crystal; symmetry; case; theory; result
Sc2AlGaO6; R3, no. 146; +2.4% equibiaxial strain in (0001); DFT (PBE); calculated band gap 4.00 eV
SnSi11; P3m1, no. 156; -; DFT (PBEsol); formation energy 0.06 eV/atom
GeSi3; P3m1; +1% biaxial strain in the (10-10) plane; GFN1-xTB (tight binding); calculated smallest direct gap 0.683 eV
CdHgZnSe3; Imm2, no. 44; lattice parameters set to CdHgZnS3 values; HSE06 hybrid DFT; calculated smallest direct gap 1.513 eV